We ran r²SCAN on CaLa₄Al₅ [No. 123] and found that its L* value is 82, its CIELAB a* is 0.00, its b* coordinate in CIELAB colour space is -5 and its CIELAB chroma C* is 5.

We ran r²SCAN on CaGa₂Bi [No. 123] and found that its L* value is 89, its CIELAB a* is 0.00, its b* coordinate in CIELAB colour space is 1 and its CIELAB chroma C* is 1.

When Y₂VRu₃ [No. 194] is calculated with r²SCAN, the L* value is 82, the CIELAB a* is 2, the b* coordinate in CIELAB colour space is 0.00 and the CIELAB chroma C* is 2.

When ScNi₂Ge [No. 63] is calculated with r²SCAN, the L* value is 76, the CIELAB a* is 0.00, the b* coordinate in CIELAB colour space is -1 and the CIELAB chroma C* is 1.

When V₃Mo₃Ru [No. 11] is calculated with r²SCAN, the L* value is 82, the CIELAB a* is 1, the b* coordinate in CIELAB colour space is 2 and the CIELAB chroma C* is 2.

We ran r²SCAN on BaAg₆Se₄ [No. 139] and found that its L* value is 63, its CIELAB a* is -1, its b* coordinate in CIELAB colour space is 3 and its CIELAB chroma C* is 3.

We ran r²SCAN on Sr₂IrB₁₀ [No. 55] and found that its L* value is 66, its CIELAB a* is -2, its b* coordinate in CIELAB colour space is 5 and its CIELAB chroma C* is 6.

When Mg₃ZnIn₃ [No. 65] is calculated with r²SCAN, the L* value is 90, the CIELAB a* is 3, the b* coordinate in CIELAB colour space is 0.00 and the CIELAB chroma C* is 3.

When ScRh3Zn2 [P-3m1] is calculated with r²SCAN, the L* value is 76, the CIELAB a* is -1, the b* coordinate in CIELAB colour space is 3 and the CIELAB chroma C* is 3.

When MgZr2Ir3 [P4/mmm] is calculated with r²SCAN, the L* value is 77, the CIELAB a* is 4, the b* coordinate in CIELAB colour space is 4 and the CIELAB chroma C* is 6.

When Mg3Pd2Pt [P-3m1] is calculated with r²SCAN, the L* value is 84, the CIELAB a* is -1, the b* coordinate in CIELAB colour space is 9 and the CIELAB chroma C* is 9.

We ran r²SCAN+rVV10 on SrAs₂ [No. 62] and found that its L* value is 66, its CIELAB a* is -2, its b* coordinate in CIELAB colour space is -2 and its CIELAB chroma C* is 3.

We ran r²SCAN on Hf2PtCu3 [P4mm] and found that its L* value is 74, its CIELAB a* is 0.00, its b* coordinate in CIELAB colour space is 1 and its CIELAB chroma C* is 1.

We ran r²SCAN on La₂PdPtZn [No. 11] and found that its L* value is 73, its CIELAB a* is 3, its b* coordinate in CIELAB colour space is 2 and its CIELAB chroma C* is 4.

We ran r²SCAN on HfTaAs [No. 62] and found that its L* value is 78, its CIELAB a* is -1, its b* coordinate in CIELAB colour space is 3 and its CIELAB chroma C* is 3.

We ran r²SCAN on La₃Ir₂Zn₃ [No. 63] and found that its L* value is 78, its CIELAB a* is 0.00, its b* coordinate in CIELAB colour space is 1 and its CIELAB chroma C* is 1.

We ran r²SCAN+rVV10 on Ba₄AgTe₃ [No. 47] and found that its L* value is 56, its CIELAB a* is -6, its b* coordinate in CIELAB colour space is -11 and its CIELAB chroma C* is 12.

We ran r²SCAN on Ca₃Au₄Bi [No. 166] and found that its L* value is 82, its CIELAB a* is 0.00, its b* coordinate in CIELAB colour space is 1 and its CIELAB chroma C* is 1.

When La₆CoRhPt₂ [No. 146] is calculated with r²SCAN, the L* value is 77, the CIELAB a* is 0.00, the b* coordinate in CIELAB colour space is 3 and the CIELAB chroma C* is 3.

When Ni4RhAl5 [P4/mmm] is calculated with r²SCAN, the L* value is 68, the CIELAB a* is 5, the b* coordinate in CIELAB colour space is -5 and the CIELAB chroma C* is 7.

We ran r²SCAN on NiZn₈Ga₂ [No. 12] and found that its L* value is 87, its CIELAB a* is 0.00, its b* coordinate in CIELAB colour space is -2 and its CIELAB chroma C* is 2.

When ScPt₅Zn₄ [No. 123] is calculated with r²SCAN, the L* value is 81, the CIELAB a* is 2, the b* coordinate in CIELAB colour space is 5 and the CIELAB chroma C* is 5.

We ran r²SCAN on Nb₃In [No. 63] and found that its L* value is 79, its CIELAB a* is 2, its b* coordinate in CIELAB colour space is 2 and its CIELAB chroma C* is 3.

When MgInGa₂ [No. 123] is calculated with r²SCAN, the L* value is 94, the CIELAB a* is 2, the b* coordinate in CIELAB colour space is -1 and the CIELAB chroma C* is 2.